Calculated properties

[CCSD(T)//ωB97X-D3(BJ)] the gas-phase dissociative ionization e⁻ + TiCl3(OH) → TiCl2(OH) + Cl⁺ + 2 e⁻ (remark: not checked against measurements; some of this molecule's thresholds have a large triples correction): thermochemical threshold energy at 0 K = 16.89 eV
[RPBE ΔSCF on r2SCAN+rVV10 geometries] bare Mo(110), C atom (in C6H5CoO; bonded to H, 2 C and Co; one of 5 alike) of the adsorbed product of the step CoCp(CO)2 → Co(C5H5)(CO)* + CO*, coverage 0.89 per nm² (remark: its lab check passed, but had no case like this; the product may have lower forms): core-level C 1s binding energy (from the Fermi level, calibrated to one measured line) = 284.65 eV
[harmonic transition-state theory on rev-vdW-DF2] reaction Ti(NH2)CpCl* → TiCpCl* + NH2* on N/Ti-terminated TiN(100) (remark: this method missed its lab check on barriers): log10 of the forward rate constant in s⁻¹ (200 °C) = -0.6, log10 of the forward rate constant in s⁻¹ (300 °C) = 1.8, log10 of the forward rate constant in s⁻¹ (400 °C) = 3.4, log10 of the backward rate constant in s⁻¹ (300 °C, per site at unit coverages) = 10.9
[r2SCAN+rVV10] clean Ru(0001) surface, surface Ru atom (bonded to 9 Ru, and to Cl and Al of the adsorbate; level with the adsorbate-free surface's top heavy atom) beside reacted AlCl3 (split into AlCl2 (on Ru) and Cl (on Ru)), coverage 0.99 per nm² (remark: other products may be lower): shortest bond length Ru-Ru = 2.60 Å, longest bond length Ru-Ru = 2.76 Å, bond length Ru-Cl (to the adsorbate) = 2.49 Å, bond length Ru-Al (to the adsorbate) = 2.90 Å
[transition-state theory on RPBE//r2SCAN+rVV10] H-covered GaN(0001)-(2×2) surface with N adatoms, reaction GaCl3(g) + H* → GaCl2* + HCl(g) (exchange with a surface group; the molecule's Cl atom bonds to the surface group's H atom, and the rest of the molecule stays on the surface) at a surface N adatom, 1.05 nm² cell (remark: not checked against measurements; the products lie above the transition state; the saddle may be that of another motion): log10 of the rate of crossing the barrier in s⁻¹ (from the gas at 1 Torr, per free site, 1100 °C) = -1.2, log10 of the rate constant of crossing the barrier in s⁻¹ (from the adsorbed state, 700 °C) = -0.1, log10 of the rate constant of crossing the barrier in s⁻¹ (from the adsorbed state, 900 °C) = 2.4, log10 of the rate constant of crossing the barrier in s⁻¹ (from the adsorbed state, 1100 °C) = 4.1
[r2SCAN+rVV10] SiH2(NMe2)2 adsorbed on bare RuAl(110), coverage 1.00 per nm², intact (remark: at best metastable, as a reacted form is lower in r2SCAN+rVV10): net Bader charge on the adsorbate = -0.33 e, work function change on adsorption = -0.83 eV
[r2SCAN+rVV10] benzene adsorbed on Si(100)-(2×1), with one H on each dimer atom, coverage 0.85 per nm², intact: net Bader charge on the adsorbate = 0.01 e, vacuum level shift on adsorption = -0.07 eV
[DD-r2SCAN] monoclinic HfO2 (space group P2_1/c, #14), Ti interstitial (Ti(i)), net spin 0 μB at charge +2 and 1 μB at charge +1 (remark: the spin is unsure; a lower electronic state was found; the host also self-traps holes; such values missed their lab check): emission width at 0 K (hole capture at charge +1) = 0.50 eV
[PBE0-D3(BJ)] gas-phase reaction Hf(MeCp)Et3 → Hf(MeCp)Et2 + Et (remark: not checked against measurements): bond dissociation enthalpy at 298 K = 291.4 kJ/mol, reaction entropy at 298 K and 1 bar = 187 J/(mol K)
[HSE] 2H-MoS2 (space group P6_3/mmc, #194), P-for-Mo substitution (P(Mo)) (remark: this charge state isn't settled): distance from the P atom to its nearest neighbour, S (charge 0) = 2.18 Å, displacement of the P atom from the lattice site (charge 0) = 0.64 Å, distance from the P atom to its nearest neighbour, S (charge -1) = 2.20 Å, displacement of the P atom from the lattice site (charge -1) = 0.61 Å, distance from the P atom to its nearest neighbour, S (charge -3) = 2.26 Å, displacement of the P atom from the lattice site (charge -3) = 0.55 Å
[ωB97M-V//ωB97X-D3(BJ)] gaseous AlH(NH2)2, name: diamidohydridoaluminium: change in the cation's energy on relaxing from the neutral's geometry = -0.24 eV
[ωB97M(2)//PBE0-D3(BJ)] gas-phase reaction NFCl2 → NFCl + Cl (remark: not checked against measurements): bond dissociation enthalpy at 298 K = 148.8 kJ/mol
[PBE0-D3(BJ)] gaseous Ta(NtBu)Me3: Ta-N distance (centre to ligand) = 1.751 Å, Ta-C distance (centre to ligand) = 2.153 Å, intrinsic atomic orbital charge on the central Ta = 1.43 e, Bader charge on the central Ta = 2.37 e
[LAK on r2SCAN geometries] a-InGaZnO (In:Ga:Zn = 4:1:1), O atom (bonded to 3 In and 1 Ga at 1.96 to 2.28 Å), defect-free, quenched sample 3 (remark: such values missed their lab check; a learned potential made the glass): quadrupole coupling C_Q of ¹⁷O = -1.68 MHz
[B3LYP-D4/C-PCM] transition state in the aqueous cleavage of the Zr-O bond of Zr(OH)2F-OZr(OH)3 (a cluster model of ZrO2) by acid hydrolysis with H3O⁺, 3 further explicit waters, etchant at 1 mol/L, hydrolysis; at this point: Zr-O breaks: Zr-O distance (bond to the leaving group) = 3.192 Å, magnitude of the imaginary frequency = 107 cm-1
[HSE06-D3(BJ)//r2SCAN+rVV10] (101) facet of anatase TiO2, fluorinated with 10.3 F per nm², reaction Ti* + 4 F* + 4 HCl(g) → Ti vacancy + TiCl4(g) + 4 HF(g) at a top Ti atom (originally bonded to 4 O and 2 F), 1.16 nm² cell (remark: r2SCAN+rVV10 missed its lab check on which materials etch): overall reaction energy per atom removed = 4.29 eV
[ωB97M-V//ωB97X-D3(BJ)] abstraction SiH3CH3(g) + OH(g) → SiH3CH2(g) + H2O(g): reaction enthalpy at 298 K = -64.6 kJ/mol, Gibbs energy of reaction at 100 °C and 1 bar = -71.8 kJ/mol, Gibbs energy of reaction at 200 °C and 1 bar = -73.4 kJ/mol, Gibbs energy of reaction at 300 °C and 1 bar = -75.0 kJ/mol, Gibbs energy of reaction at 400 °C and 1 bar = -76.5 kJ/mol
[RPBE//rev-vdW-DF2] WAl5 (space group P6322): formation energy = -0.15 eV per atom
[r2SCAN+rVV10] a 3-atom Re cluster on bare α-Al2O3(0001), lowest heaped or upright form: shortest Re-Re distance within the cluster = 2.21 Å, shortest distance to a surface O atom = 2.07 Å, net Bader charge on the cluster = -0.04 e, net Hirshfeld spin moment on the cluster = 1.0 μB, adhesion energy against the free cluster frozen in this shape (positive if bound) = 5.33 eV
[ωB97X-D3(BJ)] gas-phase reaction HfI4 + SiH(NH2)3 → HfHI3 + SiI(NH2)3, second reactant: a molecular model of a hydride on nitride; surface modeled: silicon nitride: Hf-H distance (new bond in the first product) = 1.82 Å, Hf-H Mayer bond order (new bond in the first product) = 0.99, Hirshfeld charge on the Hf in the first product = 0.46 e
[DD-PBE0] N on O's site in amorphous In-Zn oxide (In:Zn = 1:1), mean over sites (remark: a learned potential made the glass; not checked against measurements, and a related check on crystals missed): transition level below conduction band (+1/-1) = 0.78 eV, transition level above valence band (+1/-1) = 1.86 eV
[HSE] a Si dangling bond (backed by three Si) near the interface of Al2O3 on Si(001), 0.6 Å into the Si from interface 2, the lower (001) face of Si against Al2O3 (remark: one site in one model): net spin moment (charge state -1) = 0.00 μB, length of the Si atom's shortest bond, to Si (charge state -1) = 2.377 Å, intrinsic atomic orbital (IAO) charge of the Si atom (charge state -1) = -0.32 e
[r2SCAN+rVV10] free-standing defect-free graphene with one Li adatom, at 4% biaxial tensile strain, at the transition state for passing through (remark: the spin state depends on the k-mesh): Hirshfeld moment of Li = 0.00 μB, net spin moment = 0 μB
[r²SCAN] Cu3Ge (space group Pmmn, #59), [010](001) slip, between atomic planes 1.48 Å apart, axes b < c < a (remark: not checked against measurements; the true top may lie between two points): unstable stacking fault energy (also relaxed sideways) = 796 mJ/m², fraction of the slip at the energy's maximum (also relaxed sideways) = 0.5
[transition-state theory on ωB97M-V//PBE0-D3(BJ)] the gas-phase reaction Al(OiPr)3 + H2S → Al(OiPr)2(SH) + iPrOH (remark: not checked against measurements; the saddle lies below the separated products; the reactants first form a complex; the barrier from the reactants' complex may be much higher): log10 of the rate per molecule in s⁻¹ under 100 Pa of the co-reactant (200 °C) = 4.3, log10 of the rate per molecule in s⁻¹ under 100 Pa of the co-reactant (300 °C) = 3.9, log10 of the rate per molecule in s⁻¹ under 100 Pa of the co-reactant (400 °C) = 3.7
[ωB97M-V//PBE0-D3(BJ)] gas-phase reaction SbH2(NCO) → SbH2 + NCO (remark: not checked against measurements): bond dissociation enthalpy at 298 K = 307.2 kJ/mol, Gibbs energy of reaction at 298 K and 1 bar = 263 kJ/mol, Gibbs energy of reaction at 500 K and 1 bar = 232 kJ/mol, Gibbs energy of reaction at 700 K and 1 bar = 201 kJ/mol
[r2SCAN+rVV10 on rescaled PBEsol geometries] Cu (space group Fm-3m, #225), solute element Mn at the (111)-oriented free surface, unreconstructed, with the B step (close-packed, with a triangular microfacet), on the vicinal (332) surface with terraces 11.7 Å wide, one Mn per 7.6 Å of step, with Mn as an adatom on the terrace, in an hcp hollow: magnetic moment of Mn = 4.4 μB
[r2SCAN+rVV10] otherwise H-covered 3C-SiC(001)-2×1, band of the bend of SiH bonded to two C and Si (the lower in wavenumber of 2 such; one mode per cell) at the reacting site after the step C2H2(g) → C2H2* (at the two atoms of one dimer (bare Si and bare Si)), 1.5 nm² cell (remark: not checked against measurements; the product may have lower forms; less sure, as it couples to atoms that were held): infrared intensity (per cell, field normal to the surface) = 0.2 km/mol
[r2SCAN+rVV10] CuCl (110), reaction Cu(CNCH3)* + Cl* → Cu vacancy + CuCl(CNCH3)(g) at a top Cu atom (originally bonded to 3 Cl), 1.60 nm² cell (remark: not checked against measurements; the whole slab distorted, so it may not be the real surface): desorption energy of the etch product = 1.99 eV
[r2SCAN with semicore states] amorphous In-Ga-Zn oxide (In:Ga:Zn = 2:2:1), Zn atom (bonded to 5 O at 1.93 to 2.21 Å), defect-free, quenched sample 4 (remark: such values missed their lab check; a learned potential made the glass): quadrupole coupling C_Q of ⁶⁷Zn = -19.3 MHz
[optB88-vdW//rev-vdW-DF2] an adlayer of atomic N on Sc/Si-terminated ScSi(010) (axes c < a < b), 1.16 nm² cell (remark: not checked against measurements): mean formation energy per adsorbate (0.9 per nm², against N2(g)) = -1.01 eV
[rev-vdW-DF2] adsorbed rhodium cluster of 6 atoms on clean AlN(10-10), unreacted with the surface (remark: the same calculation in r2SCAN+rVV10 missed its lab check; a larger cell may hold a lower, longer shape; the flat form isn't level): energy of the heaped or upright form less the flat-lying form = 0.34 eV